Task: estimate the DFT (LDA) result for the (010) surface of NbPtSi [Pnma] (7.6 Å film).
Answer: E_vac − E_F 4.62 eV

Q: What does r2SCAN+SOC give for the (001) surface of orthorhombic AlMo5Nb6 [Immm] (6.8 Å film)?
A: The E_vac − E_F is 4.86 eV.